DFT results

r2SCAN+SOC run on A15 triniobium aluminide, Nb-site Ru, 1 out of 24 finished: ΔE_sub = -0.85 eV
DFT-PBEsol run on D022 vanadium trialuminide [I4/mmm, #139], vanadium-site Pd, 1 out of 9 finished: ΔE_sub = -0.07 eV
DFT (r2SCAN) run on orthorhombic silver thioarsenate (Ag3AsS4) [Pmn2_1, #31], S-site Te (site 1 of 3), 1 out of 16 finished: ΔE_sub = 0.55 eV
DFT-PBEsol run on MoN [P63/mmc], Lu substituting for Mo (site 1 of 2), 1 in 16 finished: ΔE_sub = -1.82 eV